Calculated properties

monoclinic BaTa2O6 (010) (C2/m), 7.8-Å-thick slab
functional: LDA
E_vac − E_CBM: 2.6 eV

CsIF6 (R-3), (11-20) surface, 16.2 Å film
functional: r²SCAN+SOC
E_vac − E_CBM: 3.4 eV

rhombohedral BaZrP2 (11-20) (R-3m), 7.8-Å-thick slab
functional: HSE06
E_vac − E_CBM: 2.8 eV

tetragonal K2NaNbO4 (100) (I-4), 11.4-Å-thick slab
functional: HSE06
E_vac − E_CBM: 1.3 eV